{"formula": "ordered Cd0.5Hg0.5S0.5Te0.5", "sg": "P3m1, #156", "case": "+1.6% biaxial strain in the (0001) plane, other dimensions held", "xc": "DFT (PBEsol)", "remark": "without LO-TO splitting", "highest-frequency Γ mode without LO–TO splitting [cm-1]": 247}
{"formula": "CSi5", "sg": "P3m1, #156", "xc": "DFT-LDA", "mean atomic volume [Å^3/atom]": 16}
{"formula": "InGaS2", "sg": "P-6m2", "xc": "DFT-LDA", "mean atomic volume [Å^3/atom]": 23}
{"formula": "Sr2TiSnO6", "sg": "I4/m, #87", "case": "-1.6% uniaxial strain along [100]", "xc": "RPBE", "calculated VBM–CBM gap [eV]": 3.1}